A surface Al atom (bonded to 3 O, and to Cl of the adsorbate; 0.3 Å above the adsorbate-free surface's top heavy atom) beside intact adsorbed WOCl4 on pristine (0001) facet of α-phase Al2O3 (surface coverage 0.73 nm⁻²) was studied in r²SCAN+rVV10 (remark: partly dissociated, with a bond stretched by over 18%; at best metastable, as a reacted form is lower; a bond of the surface opens), where its smallest bonded Al–O distance equals 1.72 angstrom, its maximum bond distance r_max(Al–O) equals 1.74 angstrom and its substrate–adsorbate bond distance d(Al–Cl) equals 2.44 angstrom.